Calculated properties

[r²SCAN] orthorhombic InAg5Ca6 (Cmmm): absorption of a small sphere in water (400 to 700 nm) = 44 μm²/μm³, absorption of a small sphere in water (700 to 1350 nm) = 5.7 μm²/μm³
[r²SCAN] tetragonal Pd2ZrSc (P4/mmm): absorption of a small sphere in water (400 to 700 nm) = 29 μm²/μm³, absorption of a small sphere in water (700 to 1350 nm) = 4.8 μm²/μm³
[r²SCAN] hexagonal SnCuY (P6_3mc): absorption of a small sphere in water (400 to 700 nm) = 14 μm²/μm³, absorption of a small sphere in water (700 to 1350 nm) = 2.6 μm²/μm³
[r²SCAN] orthorhombic AlGaZnSc (Pmmm): absorption of a small sphere in water (400 to 700 nm) = 11 μm²/μm³, absorption of a small sphere in water (700 to 1350 nm) = 5.4 μm²/μm³
[r²SCAN] hexagonal PdSc6Sb2 (P-62m): absorption of a small sphere in water (400 to 700 nm) = 17 μm²/μm³, absorption of a small sphere in water (700 to 1350 nm) = 6.8 μm²/μm³
[r²SCAN] monoclinic Zn2Pd8Y (C2/m): absorption of a small sphere in water (400 to 700 nm) = 17 μm²/μm³, absorption of a small sphere in water (700 to 1350 nm) = 4.8 μm²/μm³
[r²SCAN] Ba3Pd4Zn2In2 (P-3m1): absorption of a small sphere in water (400 to 700 nm) = 26 μm²/μm³, absorption of a small sphere in water (700 to 1350 nm) = 6.4 μm²/μm³
[r²SCAN] orthorhombic Zn2Pd2La3Ge4 (Immm): absorption of a small sphere in water (400 to 700 nm) = 13 μm²/μm³, absorption of a small sphere in water (700 to 1350 nm) = 6.0 μm²/μm³
[r²SCAN] tetragonal Ru4CoZr5 (P4/mmm): absorption of a small sphere in water (400 to 700 nm) = 10 μm²/μm³, absorption of a small sphere in water (700 to 1350 nm) = 4.8 μm²/μm³
[r²SCAN] tetragonal In3HgBa (I4mm): absorption of a small sphere in water (400 to 700 nm) = 14 μm²/μm³, absorption of a small sphere in water (700 to 1350 nm) = 5.2 μm²/μm³
[r²SCAN] monoclinic Sn4Cu2Y3 (C2/m): absorption of a small sphere in water (400 to 700 nm) = 15 μm²/μm³, absorption of a small sphere in water (700 to 1350 nm) = 5.3 μm²/μm³
[r²SCAN] La2Rh4AgSb3 (P-4m2): absorption of a small sphere in water (400 to 700 nm) = 17 μm²/μm³, absorption of a small sphere in water (700 to 1350 nm) = 6.4 μm²/μm³
[r²SCAN+rVV10] rhombohedral GaPtSrBa (R3m): absorption of a small sphere in water (400 to 700 nm) = 41 μm²/μm³, absorption of a small sphere in water (700 to 1350 nm) = 9.3 μm²/μm³
[r²SCAN] BaSrPd2As4 (Amm2): absorption of a small sphere in water (400 to 700 nm) = 25 μm²/μm³, absorption of a small sphere in water (700 to 1350 nm) = 7.0 μm²/μm³
[r²SCAN] hexagonal InScY (P6_3/mmc): absorption of a small sphere in water (400 to 700 nm) = 19 μm²/μm³, absorption of a small sphere in water (700 to 1350 nm) = 5.2 μm²/μm³
[r²SCAN] orthorhombic BeLiB14 (Imma): absorption of a small sphere in water (400 to 700 nm) = 6.1 μm²/μm³, absorption of a small sphere in water (700 to 1350 nm) = 15 μm²/μm³